{"compound": "m-hafnium(IV) oxide", "system": "yttrium–vacancy complex (YHf–VO), 3-coordinate O site, mean O–Hf bond length 2.08 Å, spin-only moments 0 μB (charge +1) and 1 μB (charge 0), charge 0 in a higher-lying local minimum", "method": "DD-r2SCAN", "ε(+/0) − Ev [eV]": 4.33, "Ec − ε(+/0) [eV]": 2.25}
{"compound": "monoclinic zirconium(IV) oxide", "system": "silver substituting for zirconium (AgZr), charge -2, spin 1/2, about C1 symmetry, nucleus: Zr with 7 O at 1.99 to 2.28 Å, 3.71 Å from the atom with the most spin", "method": "HSE06", "remark": "hardly checked against measurements for such a metal; the isotropic part lacks core polarization", "Zr-91 spin-dipolar hyperfine constant A_dip (A∥ = A_iso + 2A_dip) [MHz]": -1.28}
{"compound": "Zn4SeS3", "space_group": "P-43m", "system": "Ni on Zn's site, an ordered alloy", "method": "r²SCAN", "Bader charge of the Ni atom in charge state +1 [e]": 0.85, "Bader charge of the Ni atom in charge state 0 [e]": 0.83, "Bader charge of the Ni atom in charge state -1 [e]": 0.53}
{"compound": "amorphous oxide with a metal composition of In:Ga:Zn = 1:2:1", "system": "In atom (with a share of the trapped electrons; neighbours O at 2.12 and 2.40 Å; nearest metal Zn at 3.06 Å; 2.96 Å from the defect) at interstitial H (charge -1; as a hydroxyl; nearest metals Ga at 2.4 Å, Zn at 2.6 Å, In at 3.0 Å, Ga at 3.1 Å and Ga at 3.5 Å)", "method": "r²SCAN", "remark": "such values missed their lab check, which had only other elements; a learned potential made the glass; it may ionize in a larger cell; metals trap two of the electrons, and in HSE06 such forms are almost never as stable as charge +1", "¹¹⁵In C_Q [MHz]": -401, "η (EFG)": 0.55}
{"compound": "single Al adatom at a B-type step on Al(111) with 50% W in the edge row, at every other site", "method": "transition-state theory on r2SCAN+rVV10", "remark": "this method missed its lab check on barriers; the added element's arrangement is assumed", "hop frequency per pathway along the bottom of the step at 25 °C [s⁻¹]": 0.00014, "hop frequency per pathway along the bottom of the step at 100 °C [s⁻¹]": 0.28, "hop frequency per pathway along the bottom of the step at 250 °C [s⁻¹]": 1700, "hop frequency per pathway along the bottom of the step at 400 °C [s⁻¹]": 210000}
{"compound": "amorphous oxide with a metal composition of In:Ga:Zn = 10:1:1", "system": "O atom (neighbours Ga at 1.89 Å (which has 3 O), In at 2.14 Å (5 O), In at 2.29 Å (5 O), In at 2.29 Å (6 O); 2.27 Å from the defect) at an O vacancy (charge 0; the missing O was bonded to 2 In and 1 Ga; nearest metals Ga at 1.5 Å, In at 1.6 Å, In at 2.3 Å, In at 3.2 Å and In at 3.5 Å), spectral broadening 1 eV, measured ZnO peak used as the energy calibration standard", "method": "r2SCAN with half a core hole", "remark": "not checked against measurements; a learned potential made the glass", "oxygen K-edge photoabsorption cross section at peak 1 of 4 [Mb]": 1.17, "X-ray absorption cross-section σ at the 2nd of 4 O K-edge peaks [Mb]": 0.82, "σ_peak (O K-edge XAS, peak 3 of 4) [Mb]": 0.67, "maximum cross-section of the 4th of 4 peaks in the O K-edge absorption spectrum [Mb]": 0.47}
{"compound": "amorphous GaZnO_x (Ga/Zn = 1/1)", "system": "O atom (bonded to 1 Ga and 2 Zn; 3.87 Å from the defect) at an O vacancy holding two H (charge +2; as one H on metal and a hydroxyl; the missing O was bonded to 1 Ga and 2 Zn; nearest metals Ga at 1.7 Å, Zn at 2.1 Å, Zn at 2.1 Å, Zn at 2.9 Å and Zn at 3.8 Å)", "method": "LAK on r2SCAN geometries", "remark": "such values missed their lab check; a learned potential made the glass", "¹⁷O quadrupole coupling C_Q (eQV_zz/h) [MHz]": 4.87}
{"compound": "reaction Ta((CH3)3CN)(HN(CH3)2)(N(CH3)2)2(NH)* → Ta((CH3)3CN)(N(CH3)2)2(NH)* + HN(CH3)2* on N-terminated ε-TaN(10-11)", "method": "RPBE//rev-vdW-DF2", "remark": "this method puts whole depositions too far uphill", "reaction energy with each species adsorbed separately [eV]": -2.09}
{"compound": "wurtzite AlN", "space_group": "P63mc", "system": "O on N's site next to Ti on Al's site, charge -1, spin 3/2, about C1 symmetry, nucleus: Al with 4 N at 1.85 to 1.90 Å, 5.23 Å from the atom with the most spin", "method": "r2SCAN on HSE06 geometries", "remark": "the isotropic part lacks core polarization", "isotropic hyperfine parameter a for ²⁷Al [MHz]": 17.1, "²⁷Al anisotropic hyperfine constant b (A∥ = a + 2b) [MHz]": 0.82}
{"compound": "gas-phase ligand exchange CpNi(allyl) + SiCl(CH3)3 → CpNiCl + Si(CH2CHCH2)(CH3)3", "method": "ωB97X-D3(BJ)", "Δ‡S at 298 K and 1 bar (triplet path, vs. separated reactants) [J/(mol K)]": -169.8, "ZPE correction to ΔH‡ (triplet surface, relative to separated reactants) [kJ mol⁻¹]": 2.2}
{"compound": "cobalt metal", "space_group": "Fm-3m", "system": "kink in the close-packed type-B ledge, whose riser is a triangular microfacet, on the (111) surface, stepped and kinked (9 11 5) surface, not reconstructed, inter-kink distance = 6.1 Å, terrace width = 7.1 Å, at the Co site coordinated by 10 atoms within 2.94 Å", "method": "GGA-PBEsol", "displacement Δz from the ideal bulk site along the outward normal of the vicinal surface [Å]": 0.02, "average bond length change relative to bulk [%]": -0.5, "εd − EF (occupied states only) [eV]": -2.14, "atomic magnetic moment [Bohr magnetons]": 1.66}
{"compound": "amorphous GaZnO_x (Ga/Zn = 5/1)", "system": "O atom (bonded to 3 Ga at 1.84 to 1.88 Å), quenched structure 7, no defects", "method": "r²SCAN", "remark": "such values missed their lab check; a learned potential made the glass", "¹⁷O quadrupole coupling C_Q (eQV_zz/h) [MHz]": 5.43, "η (EFG)": 0.22}
{"compound": "CoCl2 + CH3CH2I → Co(C2H5)Cl2I (gas phase, oxidative addition)", "method": "ωB97X-D3(BJ)", "remark": "spin-contaminated; a ground state's spin is unsure", "C···I separation in the product after cleavage of this bond [Å]": 3.82, "Mayer bond order of the broken C-I bond in the product": 0.00, "length of the new cobalt–carbon bond in the reaction product [Å]": 2.03, "Mayer's bond order for the new cobalt-carbon bond in the reaction product": 0.70, "length of the new cobalt–iodine bond in the reaction product [Å]": 2.60, "Mayer's bond order for the new cobalt-iodine bond in the reaction product": 0.60}
{"compound": "amorphous InGaZnO4 with 6.9 OH/nm²", "system": "band of the skeletal bend at Ga bonded to five O (mixed with the bend of OH bonded to Ga and In; Ga-O stretch of O bonded to two Ga and Zn; one mode per cell) at the reacting site after the step O-GaMe2* + H2O → O-GaMe(OH)* + CH4 (earlier: GaMe3 binds at O-H and loses Me as CH4), cell covering 1.2 square nanometres", "method": "r2SCAN+rVV10", "remark": "not checked against measurements; one small patch, and a learned potential made the glass; the product may have lower forms", "out-of-plane IR intensity per cell [km/mol]": 48}
{"compound": "V_O near an interface of HfO2/SiO2/Si(110)", "system": "0.4 Å into the amorphous SiO2 from interface 3, the second interface of SiO2 with HfO2, total charge 0, reaction: Si-Si + H2 → Si-H + H-Si", "method": "r2SCAN+rVV10", "remark": "one path at one site in one model; the reactants have a lower arrangement; not checked against measurements", "activation energy of the forward reaction [eV]": 2.18, "reaction energy (negative = exothermic) [eV]": -0.23}
{"compound": "clean NiSi(010) surface (indexed in Pnma with b as the shortest axis)", "system": "C atom (in C2H6N; bonded to 3 H and N; one of 2 alike) of reacted Sn(NMe2)4 (split into C6H18N3Sn (on Ni and Si) and C2H6N (on Si)), coverage = 0.44/nm2", "method": "PBEsol ΔSCF on r2SCAN+rVV10 geometries", "remark": "not checked against measurements; the thin slab distorts; the surface is metastable, as it has a lower form; other products may be lower", "Fermi-referenced carbon 1s binding energy plus the adsorbate-free surface's work function, minus the 1s binding energy of carbon bonded to 3 H and N in gaseous Sn(NMe2)4 [eV]": -0.92}
{"compound": "aqueous deprotonation reaction [Hg(HSO4)(H2O)5]⁺ → [Hg(SO4)(H2O)5] + H⁺", "system": "ligand, in any protonation state: sulfate", "method": "PBE0-D3(BJ)/SMD//B3LYP-D4 with 12 explicit outer waters", "remark": "the same calculation in ωB97M-V/SMD missed its lab check; the method's mean absolute error on like measurements is 2.2 log units", "acid dissociation exponent at 25 °C": 0.2}
{"compound": "bare TiN(100) surface", "system": "etch step *NH2 + *NH → *N + NH3(g) (NH3 forming from NH2 and a neighbouring NH; once the site has reacted with 3 HBr), simulation cell with a 1.16 nm² cross-section parallel to the surface", "method": "r2SCAN+rVV10", "remark": "not checked against measurements; its electronic state is in doubt; the reference surface relaxed to a lower form", "energy change on desorption of the gaseous product [eV]": 1.23}
{"compound": "α-cristobalite SiO2(101) with 4.9 OCH3 per nm²", "system": "etch step (*O)3Si(OCH3) + HF(g) + H2O(g) → (*O)3SiF + CH3OH(g) + H2O(g) (HF replacing OCH3, with H2O as the proton's relay), 1.63 nm² cell", "method": "r2SCAN+rVV10", "zero-point energy correction to the barrier relative to the adsorbed reactant [eV]": -0.03, "ZPE(TS) − ZPE(separated reactants) [eV]": 0.17, "ZPE correction to the coadsorption energy of both molecules before reaction [eV]": 0.19, "zero-point energy correction to the reaction energy from separated reactants to separated products [eV]": 0.05}
{"compound": "rutile TiO2", "space_group": "P42/mnm", "system": "Os on Ti's site, charge +1, spin 3/2, about D2h symmetry, nucleus: Ti with 6 O at 1.93 to 2.00 Å, 3.59 Å from the atom with the most spin, mean of 4 alike", "method": "PBEsol on HSE06 geometries", "remark": "not checked against measurements", "CQ(⁴⁷Ti) [MHz]": -16.9}
{"compound": "gas-phase dissociation AsMe2(OiPr)⁺ → AsMe(OiPr)⁺ + CH3", "method": "ωB97M-V//ωB97X-D3(BJ)", "remark": "not checked against measurements", "fragmentation energy at 0 K [eV]": 1.79}
{"compound": "Ti(OH)I3 + H2O → Ti(OH)2I2 + HI (gas-phase protonolysis)", "method": "ωB97M-V//ωB97X-D3(BJ)", "remark": "this method missed its lab check on transition metals' reaction enthalpies; a structure keeps a stray imaginary mode", "heat of reaction ΔH at 298 K [kJ mol⁻¹]": -7.0, "ΔG of reaction at 100 °C and 1 bar [kJ mol⁻¹]": -6.5, "ΔG of reaction at 200 °C and 1 bar [kJ mol⁻¹]": -7.2, "ΔG of reaction at 300 °C and 1 bar [kJ mol⁻¹]": -8.2, "ΔG of reaction at 400 °C and 1 bar [kJ mol⁻¹]": -9.4}
{"compound": "the second intermediate in the aqueous cleavage of the Si-O bond of SiF3-OSiH3 (a cluster model of SiO2) by water", "system": "4 further explicit waters, in pure water, associative path; at this point: adduct", "method": "ωB97M-V/SMD//B3LYP-D4", "Si(central)–O(leaving) Wiberg index": 0.66, "charge of the central Si in Knizia's intrinsic atomic orbital scheme [e]": 2.00, "IAO charge on the leaving O [e]": -1.01}
{"compound": "clean Ir(111)", "system": "band of the symmetric B-F stretch of F bonded to B (one mode per cell) at the reacting site before the step F* + BF2* → BF3 (earlier: BF3 dissociates at its bond to F), cell covering 1.0 square nanometres", "method": "r2SCAN+rVV10", "remark": "not checked against measurements", "out-of-plane IR intensity per cell [km/mol]": 170}
{"compound": "niobium disilicide", "space_group": "P6222", "system": "vacancy-assisted lanthanum migration, on the Si sublattice, in a pair with one Si vacancy", "method": "optB86b-vdW on r2SCAN geometries", "remark": "not checked against measurements", "solute–vacancy binding energy (positive = attractive) [eV]": 2.58}
{"compound": "ruthenium monosilicide", "space_group": "Pm-3m", "system": "diffusion of interstitial rhodium", "method": "RPBE on r2SCAN geometries", "remark": "not checked against measurements", "Em (3D) [eV]": 0.51, "dissolution energy of Rh at the rate-limiting saddle point (reference: bulk rhodium) [eV]": 6.85}
{"compound": "surface decomposition of CH3CHCHC(CH3)O* to CH3CCHC(CH3)O* + H* on the Al termination of NiAl(100)", "method": "harmonic transition-state theory on rev-vdW-DF2", "remark": "this method missed its lab check on barriers", "log10 kf(200 °C) in s⁻¹": 1.9, "log10 kf(300 °C) in s⁻¹": 3.9, "log10 kf(400 °C) in s⁻¹": 5.4, "log10(k_rev/s⁻¹) at 300 °C, per site at unit coverages": 2.7, "log10 γ at 300 °C, γ = reaction probability per gas-surface collision": 0.0}
{"compound": "amorphous Ti60B15N25", "system": "melt-quenched", "method": "r2SCAN on PBEsol geometries", "remark": "some light atoms bonded to each other; a learned potential made the glass", "density of states at the Fermi energy N(EF) [states/(eV atom)]": 0.56}
{"compound": "the aqueous cleavage of the Zr-O bond of Zr(OH)3-OZr(OH)3 (a cluster model of ZrO2) by HF2⁻", "system": "2 further explicit waters, etchant at 1 mol/L, a path on which the metal first binds the new group", "method": "PBE0-D3(BJ)/SMD//B3LYP-D4", "remark": "this method missed its lab check; includes the metal's uptake of water; the metal may hold too few waters; forms with a further bridge, which can be much lower, were left out", "ΔG of the reactant complex vs. separated reactants (25 °C) [kJ mol⁻¹]": -18.6, "G_rel of the 1st TS (forming Zr–F bond, 25 °C, zero at separated reactants) [kJ mol⁻¹]": -7.1, "free-energy difference at 25 °C (first intermediate, with the bond intact and a non-water entering group attached to the metal, minus separated reactants) [kJ mol⁻¹]": -61.8, "free energy of the second transition state (formation of the Zr–F bond) relative to the isolated reactants at 25 °C [kJ mol⁻¹]": -48.8, "relative Gibbs energy ΔG of INT2 (bond uncleaved, incoming non-water group bound to the metal, 25 °C, separated reactants as zero) [kJ mol⁻¹]": -106.6, "Gibbs free energy of TS3 (H transfer) relative to the separated reactants at 25 °C [kJ mol⁻¹]": -54.4}
{"compound": "HfO2 on InGaZnO4 (both amorphous)", "system": "Ga atom (bonded to 4 O at 1.82 to 1.91 Å; 3.2 Å from the defect's centre; 4.0 Å into the amorphous InGaZnO4 from the interface) at an O vacancy (charge 0; 2.4 Å into the amorphous InGaZnO4 from the interface) in a stack", "method": "HSE06", "remark": "one small model of the interface; includes a wider rearrangement of the stack; atoms move off their sites", "q_IAO(Ga) in the ground state [e]": 1.08}
{"compound": "Si–Ge bond cleavage in Si(GeH3)(OH)2-GeH3 (a cluster model of SiGe) by F⁻ in aqueous solution", "system": "no extra explicit H2O, [etchant] = 1 M, associative mechanism", "method": "r2SCAN-D4/SMD//B3LYP-D4", "remark": "this method missed its lab check; with so few waters the separated reactants lie too high, so the etchant seems too reactive", "ΔG of the reactant complex vs. separated reactants (25 °C) [kJ mol⁻¹]": -51.5, "G_rel of the 1st TS (forming Si–F bond, 25 °C, zero at separated reactants) [kJ mol⁻¹]": -27.7, "Gibbs free energy at 25 °C of adduct intermediate Int1 referenced to the infinitely separated reactants [kJ mol⁻¹]": -66.2, "G(INT2) − G(separated reactants) at 25 °C (bond broken, new group on the center) [kJ mol⁻¹]": -83.2, "Gibbs free energy of TS3 (H transfer) relative to the separated reactants at 25 °C [kJ mol⁻¹]": -78.9, "G(product complex) − G(separated reactants) at 25 °C [kJ mol⁻¹]": -132.6}
{"compound": "S-substituted amorphous Al2O3 (5.4 O/nm² replaced, initially bare surface)", "system": "simulation cell with a 1.11 nm² cross-section parallel to the surface", "method": "rev-vdW-DF2//r2SCAN+rVV10", "remark": "a rebuilt layer, which a real surface needn't reach; one patch of a glass that a learned potential made", "ΔE_vac vs. the unmodified surface (referenced to the potential deep in the slab) [eV]": 1.11}